Simulation summary

[B2GP-PLYP-D3(BJ)//ωB97X-D3(BJ)] the gas-phase dissociation Hf(EtCp)(NMe2)3 → Hf(NMe2)3 + EtCp (remark: not checked against measurements): ΔE_diss(0 K) = 4.51 eV
[PBE0-D3(BJ)//ωB97X-D3(BJ)] Cl atom loss from gaseous CuCl(OH2) to form Cu(OH2) (remark: not checked against measurements): ΔE_diss(0 K) = 4.60 eV
[ωB97M-V//ωB97X-D3(BJ)] O atom loss from gaseous AsOBr to form AsBr (remark: not checked against measurements): ΔE_diss(0 K) = 5.05 eV
[PBE0-D3(BJ)//ωB97X-D3(BJ)] gas-phase dissociation Cu(acac)(NH3) → Cu(acac) + NH3, acac: acetylacetonato (remark: not checked against measurements): ΔE_diss(0 K) = 1.19 eV
[PBE0-D3(BJ)//ωB97X-D3(BJ)] the gas-phase dissociation ZnH(NHtBu) → Zn(NHtBu) + H (remark: not checked against measurements): ΔE_diss(0 K) = 3.34 eV
[PBE0-D3(BJ)//ωB97X-D3(BJ)] H atom loss from gaseous CH3CHF2 to form CHF2CH2, parent molecule: 1,1-difluoroethane (remark: not checked against measurements): ΔE_diss(0 K) = 4.30 eV
[ωB97M-V//ωB97X-D3(BJ)] the gas-phase dissociation MoO2(Me-amd)2 → MoO2(Me-amd) + Me-amd, Me-amd: N,N'-dimethylacetamidinato (remark: not checked against measurements): ΔE_diss(0 K) = 2.75 eV
[r2SCAN-D4//ωB97X-D3(BJ)] gas-phase dissociation SiF3(NHtBu) → SiF2(NHtBu) + F (remark: not checked against measurements): ΔE_diss(0 K) = 6.85 eV